{"formula": "YZnGa2", "sg": "P4/mmm", "xc": "r2SCAN+SOC", "N(E) within ~0.4 eV of EF [states/eV per atom]": 0.319}
{"formula": "LaSc3I4Br4", "sg": "Cm", "xc": "vdW-DF-C09", "formation energy per atom [eV/atom]": -1.85}
{"formula": "SrCa2Te3", "sg": "Immm", "xc": "LDA (VWN)", "directionally averaged hole effective mass (harmonic mean) [m0]": 0.316}
{"formula": "Mn3Cr8Si5", "sg": "Pm-3m", "xc": "DFT-HSE06", "N(E) within ~0.4 eV of EF [states/eV per atom]": 0.308, "spin polarisation near the Fermi level [%]": -99.61, "highest spin moment of any atom [μB]": 2.356}
{"formula": "TaRuCu", "sg": "I4mm", "xc": "DFT-PBEsol", "N(E) within ~0.4 eV of EF [states/eV per atom]": 0.594}
{"formula": "MgSc3Pd12", "sg": "P4/mmm", "xc": "r2SCAN+SOC", "N(E) within ~0.4 eV of EF [states/eV per atom]": 0.716}
{"formula": "Mo3Ge2Si4", "sg": "I4/mmm", "xc": "DFT-r2SCAN", "N(E) within ~0.2 eV of EF [states/eV per atom]": 0.086}
{"formula": "CuCoNiO4", "sg": "Imma", "case": "Cl substituting for O (next to 1 Co, 1 Cu and 2 Ni), 1 in 16", "xc": "TASK", "remark": "doubtful: the moment doesn't fit the electron count, so bands are partly filled on this k-mesh", "total magnetic moment per cell [μB]": 18.51, "highest spin moment of any atom [μB]": 3.088}
{"formula": "YScAuAg", "case": "(110) film, about 10 Å thick, with Cu for the outermost Ag", "xc": "DFT-r2SCAN", "N(E) within ~0.2 eV of EF [states/eV per atom]": 0.869}
{"formula": "Sr4Fe3IrSi4", "sg": "P-4m2", "case": "neutral Fe vacancy (site 3 of 3), 24-atom cell, from the pure elements", "xc": "SOGGA", "remark": "doubtful: it includes the strain energy of another functional's geometry", "defect formation enthalpy ΔHf [eV]": 1.38}
{"formula": "CrGaAl2", "sg": "I4/mmm", "case": "Sb dopant on a Cr site, 1 in 8", "xc": "DFT-PBEsol", "substitution energy E_sub [eV]": 3.07}
{"formula": "MgV2O6", "sg": "C2/m", "case": "Sc dopant on a vanadium site, 1 in 6", "xc": "DFT-HSE06", "remark": "doubtful: a hybrid seldom loses a moment, so this one has probably kept a false state from its start", "computed largest energy gap near the Fermi level [eV]": 1.851, "computed electronic gap between occupied and empty levels [eV]": 1.851, "total magnetic moment per cell [μB]": 0.000, "highest spin moment of any atom [μB]": 0.694}
{"formula": "TiNb3CN3", "sg": "Pm-3m", "case": "P dopant on a C site, 1 in 4", "xc": "r2SCAN+SOC", "N(E) within ~0.4 eV of EF [states/eV per atom]": 0.405}
{"formula": "GaB5N6", "sg": "P-62m", "xc": "r2SCAN+rVV10", "theoretical density [g cm⁻³]": 3.022, "average nearest-neighbour interatomic distance [angstrom]": 1.487, "cell length a [angstrom]": 4.537, "lattice constant c [angstrom]": 6.406, "average distance d_avg from B to the 3 nearest atoms [angstrom]": 1.469, "average distance d_avg from Ga to the 3 nearest atoms [angstrom]": 1.759}
{"formula": "Mg2FeCo3", "sg": "R-3m", "case": "Ni dopant on a Co site, 1 in 12", "xc": "DFT-PBEsol", "cell length a [angstrom]": 4.806, "lattice constant c [angstrom]": 11.52, "average of the 6 shortest interatomic distances from the doping site [angstrom]": 2.419, "change in cell volume per atom [%]": -0.037}
{"formula": "AgMnSe2", "sg": "R3m", "case": "(11-20) surface, 7.3 Å film", "xc": "DFT-PBEsol", "remark": "not the ground state", "average nearest-neighbour interatomic distance [angstrom]": 2.455, "height difference between the highest and lowest nuclei in the film [angstrom]": 5.890, "shortest nearest-neighbor distance [angstrom]": 2.407}
{"formula": "CaPd3Au2", "sg": "R-3m", "xc": "AM05", "N(E) within ~0.4 eV of EF [states/eV per atom]": 0.530}
{"formula": "MnPt6Ni5", "sg": "P2/m", "case": "(001) surface, 6.5 Å film", "xc": "HISS", "computed energy band gap [eV]": 0.00}
{"formula": "BaSrCrO4", "sg": "P21/m", "case": "(110) surface, 8.0 Å film", "xc": "DFT-r2SCAN", "highest spin moment of any atom [μB]": 1.593}
{"formula": "Cr4Cu2CN", "sg": "Pmm2", "xc": "DFT (LDA)", "remark": "doubtful: the average over energy may be far from the value at the Fermi level itself, and can even change the other way", "N(E) within ~0.4 eV of EF [states/eV per atom]": 0.853}
{"formula": "WV3SeTe7", "sg": "R3m", "case": "neutral W-on-Te antisite defect (site 6 of 7), 36-atom cell, from the pure elements", "xc": "SOGGA", "remark": "doubtful: it includes the strain energy of another functional's geometry", "defect formation enthalpy ΔHf [eV]": 3.90}
{"formula": "Hf3ZrSeTe7", "case": "two-dimensional structure", "xc": "DFT-r2SCAN", "ionization potential (IP) [eV]": 4.86}
{"formula": "Rb2CdF2Cl2", "case": "(100) film, about 9 Å thick (on the ordered crystal's own axes), with Cu for the outermost Cd", "xc": "vdW-DF-cx", "remark": "doubtful", "electron work function [eV]": 5.25}
{"formula": "Pb6SnS3Se4", "sg": "P1", "case": "neutral S-on-Se antisite defect (site 1 of 4), 28-atom cell", "xc": "TM", "computed electronic gap between occupied and empty levels [eV]": 0.153}
{"formula": "CrCuAl", "sg": "P4/nmm", "case": "(001) surface, 8.4 Å film", "xc": "r2SCAN+rVV10", "γ_surf [J/m2]": 2.20}
{"formula": "W5Ag", "sg": "Cmmm", "xc": "DFT-PBEsol", "formation energy per atom [eV/atom]": 0.45}
{"formula": "YPd2Ga", "sg": "Pnma", "case": "(110) surface, 7.6 Å film", "xc": "DFT-r2SCAN", "computed energy band gap [eV]": 0.00}
{"formula": "α-CTa2", "sg": "P-3m1", "xc": "DFT-r2SCAN", "computed energy band gap [eV]": 0.00, "lab value": "band gap = 0 eV (a metal, no gap)"}
{"formula": "Gd3InO6", "sg": "R-3", "xc": "N12", "highest spin moment of any atom [μB]": 6.742}
{"formula": "Hf4BiAsP2", "sg": "P-6m2", "case": "Y dopant on a Hf site (3-fold site), 1 in 16", "xc": "DFT-r2SCAN", "N(E) within ~0.4 eV of EF [states/eV per atom]": 0.320}
{"formula": "NiAu2Zn3", "case": "film, in (101) orientation,, about 9 Å thick (on the ordered crystal's own axes)", "xc": "DFT-HSE06", "N(E) within ~0.2 eV of EF [states/eV per atom]": 0.256}
{"formula": "Al8P3As4Sb", "sg": "Pm", "xc": "HISS", "computed largest energy gap near the Fermi level [eV]": 1.839, "computed electronic gap between occupied and empty levels [eV]": 1.839}